Calculated properties

crystal	space group	theory	result	observed
tetragonal Ho2MgGe2	P4/mbm, No. 127	r²SCAN	density 7.60 g/cm³; energy above competing phases -27 meV/atom; states at Fermi level 0.25 per eV per atom	-
chalcopyrite AgGaS2	I-42d, No. 122	r²SCAN	density 4.66 g/cm³; energy above competing phases -71 meV/atom; cohesive energy 3.52 eV/atom	density = 4.701 g/cm³ (tetragonal, single crystal)
ikunolite (Bi4S3)	R-3m	r2SCAN+rVV10	density 7.75 g/cm³; energy above competing phases 41 meV/atom; cohesive energy 3.03 eV/atom; states at Fermi level 0.12 per eV per atom	density = 7.97 g/cm³ (ikunolite)
cubic Nb4Ga2C	F-43m, No. 216	r²SCAN	density 8.19 g/cm³; energy above competing phases 49 meV/atom; cohesive energy 6.07 eV/atom; states at Fermi level 0.30 per eV per atom	-
tetragonal Cu3Au2	I4/mmm, No. 139	r²SCAN	density 13.94 g/cm³; energy above competing phases 24 meV/atom; cohesive energy 3.71 eV/atom; states at Fermi level 0.29 per eV per atom	-
Mn13Si3	P4mm	r²SCAN	density 6.61 g/cm³; energy above competing phases 60 meV/atom; cohesive energy 3.65 eV/atom; states at Fermi level 0.61 per eV per atom	-
triclinic LiMn2O3	P1, No. 1	r2SCAN+U	density 4.64 g/cm³; energy above competing phases 32 meV/atom	-
tetragonal Ca4OF6	P4_2/nmc, No. 137	r²SCAN	density 3.05 g/cm³; energy above competing phases 26 meV/atom; cohesive energy 5.53 eV/atom	-